Formula  Symmetry  Method  Remark  ΔE_mix vs. C2/c NbWO5 and C2/c VWO5 [meV per atom]
NbVW2O10  C2  HSE06  doubtful: it includes the strain energy of another functional's geometry  -54.90